Calculated properties

With PET-OMat-S (machine-learned potential), we obtain for La4Zn4InSn3 (Pm, monoclinic) a heat of formation of -0.6 eV/atom.
Calculations on TaW7 (P4/mmm, tetragonal) with PET-MAD-S 1.6 (machine-learned potential) yield a heat of formation of 0.0 eV/atom.
Calculations on Cr2CoGe (P4/mmm) with RPA@PBEsol (remark: doubtful: it includes the strain energy of another functional's geometry) yield a heat of formation of 0.0 eV/atom.
With PET-OMAD-S (machine-learned potential), we obtain for RePt5 (P-62m) a heat of formation of -0.1 eV/atom.
With SOGGA, we obtain for ordered Zn0.4Cd0.6S0.6Se0.4 (R3m, rhombohedral) (remark: doubtful: it includes the strain energy of another functional's geometry) a heat of formation of -0.6 eV/atom.
With TM, we obtain for Sc4SiGe3 (P-1) (P-1 order with 50% unlike pairs) (remark: doubtful: it includes the strain energy of another functional's geometry) a heat of formation of -0.9 eV/atom.
With MS2, we obtain for PbTeWO6 (P3, trigonal) (remark: doubtful: it includes the strain energy of another functional's geometry) a heat of formation of -1.6 eV/atom.
Calculations on Ga6NP4As (P3m1, trigonal) with HSE06 yield a heat of formation of -0.4 eV/atom.